amorphous In-Ga-O with In:Ga = 2:1, In atom (bonded to 5 O; 2.69 Å from the defect) at an O vacancy holding two H (charge +2; as one H on metal and a hydroxyl; the missing O was bonded to 4 In; nearest metals In at 2.1 Å, In at 2.2 Å, In at 2.5 Å, In at 2.6 Å and Ga at 3.6 Å) / r²SCAN (remark: such values missed their lab check, which had only other elements; a learned potential made the glass) / ¹¹⁵In nuclear quadrupole coupling constant (C_Q) -166 MHz / asymmetry parameter of the nuclear quadrupole interaction 0.41